{"formula": "B2 PdCu", "sg": "Pm-3m", "xc": "MGGAC", "remark": "doubtful: the average over energy may be far from the value at the Fermi level itself, and can even change the other way", "electronic density of states near the Fermi level (within about 0.4 eV) [states/eV per atom]": 0.934}
{"formula": "tetragonal Pt₉Cu₂In", "sg": "P4/mmm", "case": "neutral Pt vacancy (V_Pt) (site 1 of 4), 24-atom cell", "xc": "vdW-DF3-opt1", "electronic density of states near the Fermi level (within about 0.4 eV) [states/eV per atom]": 0.860}
{"formula": "tetragonal MoPtPdNi", "sg": "P4mm", "case": "neutral Mo vacancy (V_Mo), 32-atom cell", "xc": "r²SCAN", "electronic density of states near the Fermi level (within about 0.4 eV) [states/eV per atom]": 0.884}
{"formula": "trigonal PdNi₂InSb", "sg": "P3m1", "xc": "HSE06", "electronic density of states near the Fermi level (within about 0.4 eV) [states/eV per atom]": 0.376}
{"formula": "tetragonal Ti₄MoRh₁₁", "sg": "P4/mmm", "case": "middle pair", "xc": "HSE12s", "electronic density of states near the Fermi level (within about 0.4 eV) [states/eV per atom]": 0.635}
{"formula": "tetragonal LaYBi", "sg": "P4/nmm", "xc": "PBEsol", "electronic density of states near the Fermi level (within about 0.4 eV) [states/eV per atom]": 1.107}
{"formula": "tetragonal ZrTaIr₆", "sg": "P4/mmm", "case": "neutral Ir vacancy (V_Ir) (site 1 of 2), 32-atom cell", "xc": "r²SCAN", "electronic density of states near the Fermi level (within about 0.4 eV) [states/eV per atom]": 0.606}
{"formula": "tetragonal Ba₂MoO₄", "sg": "I4/mmm", "xc": "PBEsol", "electronic density of states near the Fermi level (within about 0.4 eV) [states/eV per atom]": 0.391}
{"formula": "tetragonal Co₄AgSe₈", "sg": "I-4m2", "case": "neutral Ag-on-Co antisite (Ag_Co), 26-atom cell", "xc": "HSE06", "electronic density of states near the Fermi level (within about 0.4 eV) [states/eV per atom]": 0.331}
{"formula": "Ba5Ga2Al3Sn", "sg": "P-6m2", "case": "Tl substituting for Ga, 1 in 6", "xc": "r²SCAN", "electronic density of states near the Fermi level (within about 0.4 eV) [states/eV per atom]": 0.416}
{"formula": "cubic Ni₂As", "sg": "Fm-3m", "case": "Ga substituting for As (Ga_As), 12.5% Ga", "xc": "HSE06", "electronic density of states near the Fermi level (within about 0.4 eV) [states/eV per atom]": 0.606}
{"formula": "trigonal Au₂Zn₃", "sg": "P-3m1", "case": "Ni substituting for Au (Ni_Au), 1 in 18", "xc": "HISS", "electronic density of states near the Fermi level (within about 0.4 eV) [states/eV per atom]": 0.307}